Computed values

When CrNi<sub>3</sub>B<sub>5</sub> [Cmcm] is calculated with r2SCAN, the formation energy per atom is -0.3 eV atom⁻¹.